[r2SCAN+SOC] Fr4ZnSb2 (space group R-3m): heat of formation = -0.55 eV/atom